{"compound": "SrPb2O2Cl2", "space_group": "No. 12", "system": "neutral missing lead atom (V_Pb), 28-atom supercell", "method": "r2SCAN+rVV10", "average outward breathing displacement of the defect's nearest neighbours [Å]": 0.481, "maximum atomic displacement in the host lattice [Å]": 0.979}
{"compound": "ZnInF5", "space_group": "C2/c", "system": "O substituting for F (site 1 of 3), 1 in 20", "method": "HSE", "computed largest energy gap near the Fermi level [eV]": 3.434, "computed gap between the highest occupied and lowest unoccupied levels [eV]": 3.434, "net spin magnetisation per cell [Bohr magnetons]": 1, "largest local magnetic moment (spin contribution) [Bohr magnetons]": 0.875}
{"compound": "ScOBr", "space_group": "No. 59", "system": "two-dimensional crystal, 3 ML", "method": "HSE06+D3(BJ)", "electron effective mass m* [mₑ]": 1.05}
{"compound": "In6ReO12", "space_group": "R-3", "system": "neutral H interstitial, 38-atom cell", "method": "r²SCAN", "remark": "doubtful", "largest local magnetic moment (spin contribution) [Bohr magnetons]": 1.057}
{"compound": "KLaSiS4", "space_group": "No. 4", "system": "strontium incorporated on the potassium sublattice (Sr_K), on 1 of 4 sublattice sites", "method": "r²SCAN", "a-axis length [Å]": 6.660, "cell length b [Å]": 6.603, "unit cell dimension c [Å]": 8.420, "⟨d_NN⟩ (dopant site, 8-fold coordination) [Å]": 3.227, "volumetric strain based on volume per atom [%]": -3.707}
{"compound": "Pd4Pt2CoAl2", "space_group": "Cm", "method": "r²SCAN", "remark": "doubtful: the cells may be in different spin or electronic states, so their differences needn't come from the stated change", "mixing enthalpy with respect to Fmmm Pd6CoAl2 and Fmmm Pt6CoAl2 [meV/atom]": -3.804}
{"compound": "MoMn2B4", "space_group": "No. 71", "system": "(100) slab, 6.0 Å thick", "method": "BEEF-vdW", "vacuum work function [eV]": 5.12}
{"compound": "MnNi2", "space_group": "I41/amd", "system": "(001) surface, 10.8 Å film", "method": "r²SCAN", "vacuum work function [eV]": 4.54}